When CdAl₄O₇ (C2/c, no. 15) (+2.4% axial strain along [100] at fixed cross-section) is calculated with r2SCAN meta-GGA, the mean nearest-neighbour distance is 1.801 Å, the shortest bond length from Al to its first coordination sphere is 1.738 Å and the first-shell Al bond distance (max.) is 1.817 Å.
We ran PW91 on a 2D sheet of CdSn₃O₄ (remark: doubtful) and found that its VBM depth below vacuum is 4.50 eV.